First-principles data

Crystal, System, Method, Remark, Quadrupole coupling constant C_Q of ¹¹⁵In [MHz], Electric-field-gradient (EFG) asymmetry η
amorphous InGaZnO4 (cooled at 3 K/ps), "In atom (neighbours O at 2.13, 2.15, 2.17, 2.25 and 2.38 Å; H at 1.92 Å; nearest metal Ga at 3.14 Å; 1.92 Å from the defect) at an O vacancy holding two H (charge +2; as one H on metal and a hydroxyl; the missing O was bonded to 3 In and 1 Zn; nearest metals In at 2.1 Å, In at 2.1 Å, In at 2.6 Å, Zn at 2.7 Å and Ga at 3.2 Å)", LAK on r2SCAN geometries, "such values missed their lab check, which had only other elements; a learned potential made the glass", 181, 0.70